DFT results

GaAlAs₂ (space group C222, orthorhombic), -1.5% equibiaxial strain in (010) / PBE / longest As–neighbour distance in the first coordination sphere 2.486 Å / strain component in the direction normal to (010) 1.356 %
In2AlAsSb2 (space group Imm2) / PBE / longest As–neighbour distance in the first coordination sphere 2.718 Å
PtCuAsS₂ (space group Cmc2₁, orthorhombic), -2.4% [010] uniaxial strain / r²SCAN / longest As–neighbour distance in the first coordination sphere 2.460 Å / mean transverse strain ε_trans 0.752 %
Ga₇AlP₃As₅ (space group Cm, monoclinic), -1.6% equibiaxial strain in (001) / PBEsol / longest As–neighbour distance in the first coordination sphere 2.464 Å / strain component in the direction normal to (001) 1.196 %
GaAl₂As₂P (space group Cm, monoclinic), +3.6% [100] uniaxial strain / PBE / longest As–neighbour distance in the first coordination sphere 2.542 Å / mean transverse strain ε_trans -0.675 %
InAl3As4 (space group P2/m), at 2.5 GPa / r²SCAN / longest As–neighbour distance in the first coordination sphere 2.797 Å / relative volume variation -2.759 %
Nb₂AsP (space group Imm2, orthorhombic), -1% [100] uniaxial strain / PBE / longest As–neighbour distance in the first coordination sphere 2.633 Å / mean transverse strain ε_trans 0.318 %
Nb8AsP7 (space group C2), +1% uniaxial strain along [100] / PBE / longest As–neighbour distance in the first coordination sphere 2.602 Å / mean transverse strain ε_trans -0.219 %
tungsten diarsenide (space group C2/m, monoclinic), -1.6% equibiaxial strain in (010) / PBE / longest As–neighbour distance in the first coordination sphere 2.971 Å / strain component in the direction normal to (010) 1.346 %
In2AlAs2Sb (space group Imm2), +2% uniaxial strain along [001] / LDA / longest As–neighbour distance in the first coordination sphere 2.635 Å / mean transverse strain ε_trans -0.664 %
Al₃PAs₂ (space group Imm2, orthorhombic), -1% [100] uniaxial strain / PBE / longest As–neighbour distance in the first coordination sphere 2.479 Å / mean transverse strain ε_trans 0.243 %
Pd₂As (space group Cmc2₁, orthorhombic), +0.75% equibiaxial strain in (001) / r²SCAN / longest As–neighbour distance in the first coordination sphere 2.974 Å / strain component in the direction normal to (001) -0.746 %